First-principles data

When an O atom (bonded to 1 In and 3 Ga; 3.85 Å from the defect) at interstitial H (charge -1; as a hydroxyl; nearest metals Zn at 2.3 Å, Ga at 2.5 Å, In at 2.7 Å, In at 3.0 Å and Ga at 3.1 Å) in a-In–Ga–Zn–O with cation ratio In:Ga:Zn = 2:3:1 is calculated with HSE06 on r2SCAN geometries (remark: such values missed their lab check; a learned potential made the glass; it may ionize in a larger cell; metals trap two of the electrons, and in HSE06 such forms are almost never as stable as charge +1; includes a lasting rearrangement of the glass), the ¹⁷O C_Q is 4.04 MHz.

When an O atom (bonded to 3 Ga; 3.78 Å from the defect) at an O vacancy holding one H (charge -1; as H on metal; the missing O was bonded to 1 In and 2 Ga; nearest metals Ga at 1.8 Å, Ga at 2.0 Å, In at 2.5 Å, Zn at 3.3 Å and Ga at 3.4 Å) in a-In–Ga–Zn–O with cation ratio In:Ga:Zn = 1:4:1 is calculated with HSE06 on r2SCAN geometries (remark: such values missed their lab check; a learned potential made the glass; it may ionize in a larger cell; metals trap two of the electrons, and in HSE06 such forms are almost never as stable as charge +1), the ¹⁷O C_Q is 5.22 MHz.

When an O atom (bonded to 1 In and 2 Ga; to 1 In and 3 Ga without the defect; 2.88 Å from the defect) at interstitial H (charge -1; as a hydroxyl; nearest metals Ga at 2.3 Å, In at 2.5 Å, In at 2.5 Å, In at 2.8 Å and Ga at 3.1 Å) in amorphous indium gallium oxide with an atomic In:Ga ratio of 1:2 is calculated with r²SCAN (remark: such values missed their lab check; a learned potential made the glass; metals trap two of the electrons, and in HSE06 such forms are almost never as stable as charge +1; includes a lasting rearrangement of the glass), the ¹⁷O C_Q is 4.69 MHz and the EFG asymmetry parameter η is 0.57.

We ran LAK on r2SCAN geometries on an O atom (bonded to 2 In and 1 Ga at 1.88 to 2.13 Å) in amorphous indium gallium oxide with an atomic In:Ga ratio of 3:1 (non-defective cell, melt-quench realization 8) (remark: such values missed their lab check; a learned potential made the glass) and found that its ¹⁷O C_Q is 3.28 MHz.